Co (space group Fm-3m), N_i migration, ferromagnetic state, highest-energy saddle for three-dimensional migration, N–Co coordination number 4 | RPBE | d_min(N-Co) 1.73 angstrom | distance from N to the nearest ideal Co lattice site 1.46 angstrom | N hop length 1.53 angstrom